RPA@r2SCAN predicts that AlTe (Fm-3m) has a ΔH_f of -0.31 eV/atom.
PBEsol predicts that La2PdPtGa2N2 (P-4m2) (1/1 SL) has a calculated band gap of 0.00 eV.
PBEsol predicts that BSi2As (I-42d) has a calculated band gap of 0.00 eV.
optB88-vdW predicts that Ca3MgC (Pm-3m) has a DOS within ~0.4 eV of E_F of 0.998 states/eV per atom.
HSE06 gives zircon-type GdAsO4 a calculated band gap of 5.90 eV.
PET-OMAD-S (machine-learned potential) predicts that NbPd4 (I4/m) has a c44 of 100.8 GPa, a Poisson's ratio (Voigt–Reuss–Hill average) of 0.338, a polycrystalline P-wave velocity of 5.115 km s⁻¹, a S-wave velocity of the polycrystalline material of 2.530 km s⁻¹ and a Θ_D (elastic) of 343.4 K.
SevenNet-l3i5 (machine-learned potential) predicts that CaYPd4Si2P2 (P4mm) (1/1 SL) has a K_0 of 125 GPa.
SevenNet-0 (machine-learned potential) gives Y2Co4SiGe (Amm2) (1/1 SL) a ΔH_f of -0.57 eV/atom.